Calculated properties

With HISS, we obtain for interstitial hydrogen in amorphous tin zinc oxide (Sn:Zn = 1:2) (remark: a learned potential made the glass; not checked against measurements; some of its traps are shallow in r2SCAN, and may ionise in a larger cell) a standard deviation over sites of the energy as a hydroxyl beside two trapped electrons less that as a hydride (charge -1) of 0.39 eV.